First-principles data

According to HSE06 ΔSCF on r2SCAN+rVV10 geometries, a C atom (in C5H7O2; bonded to 3 H and C; one of 2 alike) of reacted acetylacetone (enol) (split into C5H7O2 (on Al) and H (on O)) on bare α-Al2O3(1-102) (coverage 0.82 per nm²) (remark: other products may be lower) has a C 1s binding energy (referenced to the vacuum level of the adsorbate-free surface, calibrated to one measured line) of 290.45 eV. At the PBEsol ΔSCF on r2SCAN+rVV10 geometries level, a C atom (bonded to 3 H and O) of intact adsorbed Hf(MeCp)2Me(OMe) on 0.25 ML O(hcp)/Ru(0001)-(2×2) (areal coverage of 0.57 per square nanometer) (remark: its lab check passed, but had no case like this; at best metastable, as a reacted form is lower) shows a binding energy of the C 1s photoemission line (zero at the Fermi level, calibrated using one measured line) of 285.46 eV. At the r2SCAN ΔSCF on r2SCAN+rVV10 geometries level, a C atom (bonded to 2 O and C) of intact adsorbed acetic acid on hydroxylated m-HfO2(001) at a bridging OH coverage of 7.6 nm⁻² (areal coverage of 0.95 per square nanometer) (remark: its lab check passed, but had no case like this; at best metastable, as a reacted form is lower; less sure, as electrons probably drifted into a level that the hole pulls down) shows a C 1s binding energy (referenced to the vacuum level of the adsorbate-free surface, calibrated to one measured line) of 294.62 eV. According to RPBE ΔSCF on r2SCAN+rVV10 geometries, a C atom (in C5H5; bonded to H and 2 C, and to Ir of the surface; one of 5 alike) of reacted MgCp2 (split into C5H5Mg (on Ir) and C5H5 (on Ir)) on pristine Ir(111) (areal coverage of 0.98 per square nanometer) (remark: its lab check passed, but had no case like this; other products may be lower) has a binding energy of the C 1s photoemission line (zero at the Fermi level, calibrated using one measured line) of 284.22 eV.